According to PBEsol, FeGeN₂ (P6₃/mmc) (remark: without LO-TO splitting) has a maximum zone-center phonon frequency (no LO-TO splitting) of 729 cm⁻¹.

At the PET-MAD-S 1.6+D3(BJ) (machine-learned potential) level, Zr₂PbGeS₆Se₂ (Cm) shows a volume of 23.9 Å3/atom.

According to optB88-vdW, VW (Pm-3m) has a calculated band gap of 0.00 eV.

At the PBEsol level, AgIn₂PS₂ (I4̄m2) shows a volume of 24.4 Å3/atom.

According to HSE06, Sc₂BiO₂ (scandium bismuth oxide) (I4/mmm) has a volume of 17.1 Å3/atom.

At the rSCAN level, intermetallic HfPdZn₂ (F4̄3m) shows a N(E) within ~0.2 eV of EF of 0.382 states/eV per atom and a mean Fermi speed of 5.111 10⁵ m/s.

At the PBEsol+DMFT level, Mn2CoAl (F-43m) (+3% biaxial strain in the (110) plane) shows a largest paramagnetic-state d-shell local moment at long times of 3.330 μ_B and a max. instantaneous d moment of 3.544 μ_B.

According to PBEsol, BaZn2SnGe (Imm2) has a lowest ω_opt(Γ) (< 0 if imaginary) of 14.97 cm⁻¹.